## D022 NbPd3 (space group I4/mmm)
SCAN results
DOS near EF (about ±0.4 eV): 0.455 states/eV per atom

## L12 AgPt3 (space group Pm-3m), molybdenum atom occupying a platinum lattice site, 1-in-24 replacement
r²SCAN+D3(BJ)+SOC results
DOS near EF (about ±0.4 eV): 0.798 states/eV per atom

## RuIrCuAl (space group P4mm), Pd substituting for Cu, 1 in 8
DFT (r2SCAN) results
DOS near EF (about ±0.4 eV): 0.672 states/eV per atom

## rhombohedral B2CNp (space group R-3m), neutral antisite boron on the carbon sublattice, 24-atom supercell
DFT (PBEsol) results
DOS near EF (about ±0.4 eV): 1.226 states/eV per atom
spin polarization near the Fermi level: 69.47 %
total spin magnetic moment of the cell: 18.1 μ_B
largest single-site spin moment (m_max): 2.746 μ_B